Calculated properties

We ran r²SCAN on β-Ga2O3:Ta (C2/m) with [Ta] = 1.6×10²¹ cm⁻³ (4.17% of the Ga sites) (ordered neutral dopants, site CN = 6 (O neighbors), undoped-host lattice (r2SCAN), site sym. m, w/o SOC) (remark: not checked against measurements) and found that its Fermi level above the conduction band edge (undoped host with as many electrons in rigid bands) is 1.358 eV and its density of states at the Fermi level (undoped host with as many electrons in rigid bands) is 2.3e+21 per eV per cm³.
We ran r²SCAN on Al_Si-Al_Si in β-Si3N4 (most favourable atomic arrangement for each defect charge) (remark: the pair may not be bound; not checked against measurements) and found that its lowest principal value of the elastic dipole (positive if it expands the crystal) (charge -2, Fermi level at the valence band top) is 12.3 eV, its middle principal value of the elastic dipole (positive if it expands the crystal) (charge -2, Fermi level at the valence band top) is 14.7 eV and its highest principal value of the elastic dipole (positive if it expands the crystal) (charge -2, Fermi level at the valence band top) is 19.3 eV.
We ran DD-r2SCAN on In_Hf-Ti_Hf in baddeleyite-type HfO2 (most favourable atomic arrangement for each defect charge) (remark: the pair may not be bound; the supercell may bias an open shell's anisotropy; not checked against measurements) and found that its lowest principal value of the elastic dipole (positive if it expands the crystal) (charge -3, Fermi level at the valence band top) is 5.5 eV, its middle principal value of the elastic dipole (positive if it expands the crystal) (charge -3, Fermi level at the valence band top) is 8.2 eV and its highest principal value of the elastic dipole (positive if it expands the crystal) (charge -3, Fermi level at the valence band top) is 21.0 eV.
We ran transition-state theory on HSE06-D3(BJ)//r2SCAN+rVV10 with a CCSD(T) cluster correction on the reaction O-H* + SiH2Me2 → O-SiHMe2* + H2 (first ligand exchange) on (101) surface of α-cristobalite SiO2 with 4.9 Q³ silanols per nm² (1.63 nm² supercell) (remark: r2SCAN+rVV10 missed its lab check on barriers) and found that its log10 of the rate of crossing the barrier in s⁻¹ (from the gas at 1 Torr, per free site, 100 °C) is -17.2, its log10 of the rate of crossing the barrier in s⁻¹ (from the gas at 1 Torr, per free site, 200 °C) is -13.3, its log10 of the rate of crossing the barrier in s⁻¹ (from the gas at 1 Torr, per free site, 300 °C) is -10.8, its log10 of the rate of crossing the barrier in s⁻¹ (from the gas at 1 Torr, per free site, 400 °C) is -8.9, its log10 of the rate constant of crossing the barrier in s⁻¹ (from the adsorbed state, 100 °C) is -11.1 and its log10 of the rate constant of crossing the barrier in s⁻¹ (from the adsorbed state, 200 °C) is -6.2.
We ran r²SCAN on a free-standing (001) slab, 0.71 nm thick, of Al3 Os2 (space group I4/mmm, #139) (5 atomic layers thick, terminated on each side by Al 1.26 Å above the next Os plane before relaxation, current in the [110] direction at 300 K) (remark: not checked against measurements) and found that its ballistic conductance per width (Fermi level shifted by -0.2 eV) is 5.70 G₀/nm, its ballistic conductance per width (Fermi level shifted by -0.1 eV) is 4.86 G₀/nm, its ballistic conductance per width (Fermi level shifted by +0.1 eV) is 3.99 G₀/nm and its ballistic conductance per width (Fermi level shifted by +0.2 eV) is 3.78 G₀/nm.
We ran LAK ΔSCF on r2SCAN geometries on an O atom (neighbours Ga at 1.88 Å (which has 4 O), Zn at 1.91 Å (4 O), Zn at 1.94 Å (4 O), Zn at 2.35 Å (4 O); 2.41 Å from the defect) at interstitial H (charge -1; as H on metal; nearest metals Zn at 1.7 Å, Ga at 1.8 Å, Zn at 2.6 Å, Ga at 2.7 Å and Zn at 2.7 Å) in amorphous gallium zinc oxide with an atomic Ga:Zn ratio of 1:1 (remark: not checked against measurements; a learned potential made the glass; usually not the lowest form at this charge; without the cell's charged background, about 0.2 eV higher per unit of positive charge) and found that its core-level O 1s binding-energy shift (relative to its element's mean in the defect-free film) is -0.55 eV.
When carbon ingress at the (100) face of molybdenum (1.3 C/nm², most stable surface site → most stable subsurface site within the top 2.15 Å) is calculated with RPBE + harmonic transition-state theory on rescaled rev-vdW-DF2 geometries and vibrations (remark: the same calculation in rev-vdW-DF2 missed its lab check), the log10 of the rate constant in s⁻¹ (200 °C) is -28.3, the log10 of the rate constant in s⁻¹ (300 °C) is -21.0 and the log10 of the rate constant in s⁻¹ (400 °C) is -16.0.
We ran r2SCAN on r2SCAN+rVV10 geometries on a C atom (in C2H6Ga; bonded to 3 H and Ga) of reacted GaMe3 (split into C2H6Ga (on Al and F) and CH3 (on Al)) on AlN(0001), with three F for every four top Al atoms (coverage 1.00 per nm²) (remark: the slab has an unscreened polarization field; other products may be lower) and found that its Bader charge of C (ground state) is -0.42 e, its Bader charge of C (with the core hole, counting its charge) is -1.23 e and its adsorbate's gain of Bader electrons with the core hole (which overstates the charge transfer) is 0.13.
When F on O's site next to Ga on Ge's site in rutile GeO2 (space group P42/mnm) (charge 0, atom: F with 2 Ge at 1.98 to 2.03 Å, 1 Ga at 2.07 Å and 1 O at 2.46 Å, part of the defect) is calculated with r2SCAN ΔSCF (remark: such values missed their lab check, which had only other elements), the core-level F 1s binding-energy shift (relative to F on O's site at charge +1) is -0.53 eV, the initial-state part of the F 1s shift (relative to F on O's site at charge +1) is -0.63 eV and the final-state (screening) part of the F 1s shift (relative to F on O's site at charge +1) is 0.10 eV.
When the reaction Al(CH3)3* → Al(CH3)2* + CH3* on Al-terminated γ-TiAl(110) precovered with 8.8 CH3 per nm² (surface cell area 1.37 nm²) is calculated with optB88-vdW//rev-vdW-DF2 (remark: the same calculation in rev-vdW-DF2 missed its lab check on clean surfaces' barriers; the layer has a lower arrangement that the search missed; the saddle has no imaginary mode on a rigid slab; the surface itself rearranges; the layer rearranges into a higher form than its reference, and a lower one may exist; the search may have missed a lower arrangement of the layer; may include a further rebuilding of the surface; the layer is metastable), the energy of the transition state relative to the gas-phase reactant is 1.87 eV.
When interstitial Co inside the layer of free-standing monolayer InSe is calculated with dielectric-dependent range-separated hybrid r2SCAN (remark: such values missed their lab check), the transition level above valence band (+1/0) is 2.06 eV, the transition level below conduction band (+1/0) is 1.12 eV, the transition level relative to the vacuum level (+1/0) is -4.88 eV, the transition level above valence band (0/-1) is 3.03 eV, the transition level below conduction band (0/-1) is 0.15 eV and the transition level relative to the vacuum level (0/-1) is -3.92 eV.
We ran DLPNO-CCSD(T)/CBS//B3LYP-D4 plus ωB97M-V/SMD solvation on reaction of aqueous NH2O⁻ with the SiH2(OH)–AsH2 cluster (As-doped Si model) breaking the Si–As bond (3 extra explicit H2O, [etchant] = 1 M, associative pathway) (remark: this method missed its lab check; the change with temperature is unreliable) and found that its log10 of the Eyring rate per bond in s⁻¹ (80 °C, 1 mol/L of etchant) is 6.9.
When the etch step (*GeH)(*Si)2Si(OH) + HF(g) → (*GeH)(*Si)SiF(OH) + *SiH (HF breaking the Si-Si back bond) on Si0.5Ge0.5(100), with OH on each dimer's Si and H on its Ge, on alternate sides of the row (at a site where one Si atom starts bonded to O at 1.66, Si at 2.35, Si at 2.37, Ge at 2.47 Å, 1.22 nm² cell) is calculated with transition-state theory on r2SCAN+rVV10 (remark: this method missed its lab check on barriers; one random arrangement of the alloy), the log10 of the rate of crossing the barrier in s⁻¹ (from the gas at 1 Torr, per free site, 250 °C) is -6.0, the log10 of the rate of crossing the barrier in s⁻¹ (from the gas at 1 Torr, per free site, 600 °C) is -2.3, the log10 of the rate constant of crossing the barrier in s⁻¹ (from the adsorbed state, 25 °C) is -13.5, the log10 of the rate constant of crossing the barrier in s⁻¹ (from the adsorbed state, 250 °C) is -2.3 and the log10 of the rate constant of crossing the barrier in s⁻¹ (from the adsorbed state, 600 °C) is 3.8.
We ran r2SCAN-D4//ωB97X-D3(BJ) on the gas-phase dissociative ionization e⁻ + B(NH2)(NHtBu)2 → B(NHtBu)2 + NH2⁺ + 2 e⁻ (remark: not checked against measurements) and found that its thermochemical threshold energy at 0 K is 15.87 eV.
When the reaction Si-N + HCl → Si-Cl + H-N of one molecule with one Si-N bond in vitreous Si2N2O (one representative 1.76 Å bond, attacked Si coordinated by 1 O and 3 N, leaving N by 3 Si at 134° and 139° to that bond) is calculated with r2SCAN+rVV10 (remark: not checked against measurements; a learned potential made the glass), the energy of the molecule beside the bond before it reacts (relative to the free gas and the empty glass) is 2.31 eV.
When the reaction MoF5(g) + 17/12 Si3H8(g) → MoSi2(s) + 1/4 SiF4(g) + 2 SiF2(g) + 17/3 H2(g) is calculated with RPBE//rev-vdW-DF2 (remark: this method missed its lab check, putting depositions too far uphill), the electronic reaction energy is -3.94 eV, the reaction free energy with each gas at 1 bar (200 °C) is -6.96 eV, the reaction free energy with each gas at 1 bar (300 °C) is -7.52 eV and the reaction free energy with each gas at 1 bar (400 °C) is -8.08 eV.